Calculations on an O atom (neighbours Ga at 1.87 Å (which has 4 O), Zn at 1.98 Å (4 O), In at 2.14 Å (5 O), Ga at 2.20 Å (5 O); 2.88 Å from the defect) at an O vacancy holding one H (charge 0; as H on metal; the missing O was bonded to 3 In; nearest metals In at 2.1 Å, In at 2.1 Å, In at 2.2 Å, Zn at 2.9 Å and Ga at 3.5 Å) in a-InGaZnO4 model prepared by cooling at 3 K/ps with LAK on r2SCAN geometries (remark: a learned potential made the glass; it may ionize in a larger cell; this form is never the stable one in HSE06) yield a net s spin on the atom (in its PAW sphere) of 0.004 electrons and a net p spin on the atom (in its PAW sphere) of 0.030 electrons.